First-principles data

- InAlSiS4 [P-42c]: r2SCAN meta-GGA net spin moment 0.00 Bohr magnetons per atom
- Hf2PS2 [R-3m]: r²SCAN+rVV10 net spin moment 0.00 Bohr magnetons per atom
- InTeI [P3m1]: r²SCAN+rVV10 net spin moment 0.00 Bohr magnetons per atom
- NaRhGe [I4/mmm]: r2SCAN meta-GGA net spin moment 0.00 Bohr magnetons per atom